Simulation summary

At the DFT (LDA) level, C3Ga2Zr5 in No. 166 shows a calculated energy band gap of 0.00 eV.
At the r²SCAN+rVV10 level, SiTi in No. 198 (using the MnSi cell parameters) shows a calculated energy band gap of 0.00 eV. In experiments on unstrained SiTi (Pnma), the band gap is 0 eV (metallic, no gap).
According to DFT-PBEsol, YSc2AlN4 in C2/m (+2% biaxial strain in the (010) plane) has a calculated energy band gap of 0.30 eV.
At the DFT-HSE06 level, CHf2Mn2Si2 in No. 139 (FM spin arrangement) shows a calculated energy band gap of 0.00 eV.
At the WC level, CoIr2W in No. 139 (++−− spin pattern) shows a calculated energy band gap of 0.00 eV.
At the DFT-r2SCAN level, Ca2PtAu in Amm2 (+2.4% uniaxial strain along [100]) shows a calculated energy band gap of 0.00 eV.
At the DFT-HSE06 level, chalcopyrite CuGaSe2 (applied [110]–[001] shear of +1.2%) shows a calculated energy band gap of 1.37 eV. Experimentally, unstrained CuGaSe2 (chalcopyrite, I-42d) has a band gap of 1.7 eV.
According to r²SCAN+rVV10, C5H10N2NiO8 in No. 2 (at p = 2 GPa) has a calculated energy band gap of 2.87 eV.
According to DFT-HSE06, LuNb2Al4 in I4/mmm (+3% biaxial strain in the (001) plane, other dimensions held) has a calculated energy band gap of 0.00 eV.
At the DFT-HSE06 level, O6Si2Ti in No. 5 (applied [001]–[010] shear of +1.8%) shows a calculated energy band gap of 6.11 eV.
According to DFT-PBEsol, Pb2CaNBi in P4/mmm has a calculated energy band gap of 0.00 eV.
At the DFT-HSE06 level, Hf6ZrTiP2 in P4/mmm shows a calculated energy band gap of 0.00 eV.